DFT (r2SCAN) predicts that a neutral P<sub>Ga</sub> center (site 1 of 2) in ordered In<sub>0.375</sub>Ga<sub>0.25</sub>Al<sub>0.375</sub>P (#6) (cell size N<sub>atoms</sub> = 32) has an average nearest-neighbor outward relaxation at the defect site of 0.011 angstrom and a maximum atomic displacement in the host lattice of 0.246 angstrom.
DFT-LDA predicts that a Te<sub>Se</sub> center in Zr<sub>2</sub>Se (zirconium selenide) (#194) (substitution level 1/8) (remark: doubtful: it includes the strain energy of another functional's geometry) has a substitutional energy of 1.38 eV.
DFT (PBEsol) predicts that an Al<sub>Ni</sub> center (site 1 of 2) in Ni<sub>3</sub>GeS<sub>4</sub> (#121) (substitution level 1/12) has an electronic DOS in a window of about ±0.4 eV centered on the Fermi energy of 0.692 states/eV per atom.
RS-DDH predicts that Se substituting for S (5-fold site) in BaLaAgS3 (Cmcm) (1 in 18) has a calculated maximum bandgap in the neighbourhood of the Fermi energy of 3.000 eV and a calculated ε(lowest unoccupied) − ε(highest occupied) of 3.000 eV.
r2SCAN-L predicts that the (110) surface of HfTi4C5 (I4/m) (9.8 Å film) has an E<sub>vac</sub> − E<sub>F</sub> of 4.15 eV.
DFT (r2SCAN) predicts that WSi<sub>4</sub>C<sub>5</sub> (#160) (remark: doubtful: the cell's symmetry or starting geometry may have kept it from a lower structure) has an electronic DOS in a window of about ±0.4 eV centered on the Fermi energy of 0.238 states/eV per atom.
DFT-LDA predicts that As<sub>3</sub>Se<sub>2</sub> (#166) has an electronic DOS in a window of about ±0.4 eV centered on the Fermi energy of 0.421 states/eV per atom.
r2SCAN+rVV10 predicts that HfTi4MoN6 (C2/m) has an electronic DOS in a window of about ±0.4 eV centered on the Fermi energy of 0.387 states/eV per atom.
hybrid DFT (HSE06) gives Al substituting for In (site 6 of 6) in In6GaAs7 (Cm) (1 in 18) a substitutional energy of -0.50 eV.
DFT (r2SCAN) predicts that Rb4In4Po3Te (Cm) has a mixing energy relative to RbInPo and RbInTe in the Cmcm structure of 1.236 meV atom⁻¹.
hybrid DFT (HSE06) gives a sheet of InAsS3 a calculated maximum bandgap in the neighbourhood of the Fermi energy of 1.669 eV and a calculated ε(lowest unoccupied) − ε(highest occupied) of 1.669 eV.
DFT (PBEsol) predicts that In substituting for Ge in chalcopyrite CdGeAs2 (I-42d) (1 in 8) has a substitutional energy of 0.30 eV.
PET-OMAD-S (machine-learned potential) predicts that Sr6AsP3 (Cm) has a compression modulus of 35 GPa.
hybrid DFT (HSE06) gives the (001) facet of Al<sub>2</sub>MoO<sub>6</sub> (aluminum molybdenum oxide) (#136) (17.1 Å thick layer) a calculated E<sub>gap</sub> of 2.55 eV.
DFT (PBEsol) gives the Ti-Ru-Cu compound Ti<sub>6</sub>RuCu<sub>5</sub> (#35) a frequency of the lowest Γ-point optical mode (negative values denote imaginary frequencies) of 60.23 cm⁻¹.
DFT-LDA predicts that the (0001) surface of La3Y2 (R-3m) (14.6 Å film) has an electronic DOS in a window of about ±0.2 eV centered on the Fermi energy of 1.501 states/eV per atom.
MACE-MPA-0+D3(BJ) (machine-learned potential) predicts that Mg<sub>2</sub>CdS<sub>2</sub>Se (#36) has an arithmetic mean of the Voigt and Reuss shear moduli of 15.12 GPa, a modulus of elasticity (Hill average) of 41.42 GPa, a Poisson's ratio from the Hill-averaged bulk and shear moduli of 0.369, a polycrystalline longitudinal elastic wave velocity v<sub>l</sub> of 4.612 km s⁻¹, an isotropic aggregate V<sub>S</sub> of 2.099 km s⁻¹ and an elastic-constant Debye temperature T<sub>D</sub> of 242.5 K.
r2SCAN+rVV10 predicts that FePbO3 (R-3) has a magnetic moment of 0.80 μB/atom.
vdW-DF-C09 gives ordered MgGe<sub>0.5</sub>Si<sub>0.5</sub>O<sub>3</sub> (#9) (remark: doubtful: it includes the strain energy of another functional's geometry) an E<sub>form</sub> of -2.69 eV atom⁻¹.
hybrid DFT (HSE06) gives the (101) facet of ScAgAs<sub>2</sub> (scandium silver arsenide) (#129) (10.7 Å thick layer) an E<sub>vac</sub> − E<sub>F</sub> of 3.29 eV.
DD-r2SCANH predicts that ordered In<sub>0.25</sub>Al<sub>0.75</sub>P<sub>0.5</sub>Sb<sub>0.5</sub> (#35) has a calculated maximum bandgap in the neighbourhood of the Fermi energy of 1.286 eV and a calculated ε(lowest unoccupied) − ε(highest occupied) of 1.286 eV.
DFT (r2SCAN) gives a Nb<sub>Ti</sub> center in ordered Zr<sub>0.5</sub>Ti<sub>0.5</sub>Fe (#123) (substitution level 1/8) an a-axis length of 3.050 angstrom, a unit-cell edge length c of 6.138 angstrom, a mean dopant-site bond length (CN = 8) of 2.593 angstrom and an atomic volume change ΔΩ/Ω<sub>0</sub> of 0.514 %.
DFT (r2SCAN) gives a (100) surface slab of Hf<sub>4</sub>Se (hafnium selenide) (with a thickness of about 8 Å) an E<sub>vac</sub> − E<sub>F</sub> of 3.16 eV.
hybrid DFT (HSE06) gives a Bi<sub>Se</sub> center (next to 1 Cu and 2 Sc) in BaScCuSe<sub>3</sub> (barium scandium copper selenide) (#11) (substitution level 1/12) (remark: doubtful: a missing or small moment may come from starting with too little spin, or none) a substitutional energy of 3.73 eV.
revTPSS predicts that Mo substituting for Sb in CdSb2O6 (P-31m) (1 in 6) has a substitutional energy of -0.24 eV.
DFT-LDA predicts that the Ti-Cu-Al compound TiCuAl<sub>4</sub> (#139) has an electronic DOS in a window of about ±0.4 eV centered on the Fermi energy of 0.799 states/eV per atom.
EAM (force field) predicts that the Ti-Ta-W compound TiTaW (#156) (remark: without LO-TO splitting) has a top zone-centre optical mode of 268 cm⁻¹.
DFT (PBEsol) predicts that a Bi<sub>Sb</sub> center (site 3 of 3) in Sr<sub>2</sub>Pd<sub>3</sub>CuSb<sub>4</sub> (strontium palladium copper antimonide) (#115) (substitution level 1/16) has an electronic DOS in a window of about ±0.4 eV centered on the Fermi energy of 0.389 states/eV per atom.
In the lab, undoped ZnS (4H, P63mc) shows a band gap of 3.85 eV. B3PW91 gives Co substituting for Zn (site 2 of 2) in 4H-ZnS (P63mc) (1 in 16) a calculated maximum bandgap in the neighbourhood of the Fermi energy of 3.263 eV, a calculated ε(lowest unoccupied) − ε(highest occupied) of 3.263 eV, a total magnetization of the cell of 3 μ_B and a maximum site-projected spin moment of 2.507 μ_B.
DFT (r2SCAN) gives a neutral Bi<sub>Mg</sub> center in Mg-Rh-Bi compound Mg<sub>3</sub>Rh<sub>3</sub>Bi (#166) (28-atom cell, μ<sub>i</sub> = μ<sub>i</sub>(pure element)) an E<sub>f</sub> of 1.76 eV.
BEEF-vdW gives a (110) surface slab of Hf-Au-Cu compound Hf<sub>2</sub>Au<sub>3</sub>Cu (~7 Å thick, outermost Au replaced by Hg) (remark: doubtful: the run may have ended in a false, metastable or unconverged electronic or spin state) a spin polarization near E<sub>F</sub> of 7.32 % and a maximum site-projected spin moment of 0.208 μ_B.
hybrid DFT (HSE06) predicts that the Ca-Zn-Sn compound Ca<sub>2</sub>ZnSn (#123) has an electronic DOS in a window of about ±0.4 eV centered on the Fermi energy of 0.329 states/eV per atom.